When GaAl4As4Sb (R3m, rhombohedral) (-0.8% (0001) biaxial strain) is calculated with PBE, the strain normal to the (0001) plane is 0.383 %.
When SnPbSi6 (R3m) (-1.5% biaxial strain in the (0001) plane, other dimensions held) is calculated with PBE, the mean distance to the nearest neighbour is 2.436 Å, the shortest distance from Pb to its first shell of neighbours is 2.595 Å and the longest distance from Pb to its first shell of neighbours is 2.746 Å.
When Zr2SiGe (Pmmm) is calculated with r2SCAN, the density of states within about 0.2 eV of the Fermi level is 0.355 states/eV per atom and the mean Fermi velocity is 4.772 10⁵ m/s.
When Ta11V2Fe6Co7 (R-3m) is calculated with PBE, the lattice constant a is 4.868 Å and the lattice constant c is 52.92 Å.